Computed values

| crystal | system | theory | remark | shortest adsorbate–surface Cl–H distance (Cl of the adsorbate, H of the surface) [Å] | precursor Hf height relative to the top of the undisturbed layer (highest heavy atom) [Å] | net charge of the adsorbed molecule by Bader charge analysis [e] |
|---|---|---|---|---|---|---|
| amorphous HfO2 with 6.7 OH/nm² | HfCl4 adsorbed on a full inhibitor layer of imidazole (bound by imidazole + OH* → C3H3N2* + H2O; 3.3 per nm²), 1.19 nm² cell | r2SCAN+rVV10 | one patch of a glass that a learned potential made | 2.35 | -1.3 | -0.10 |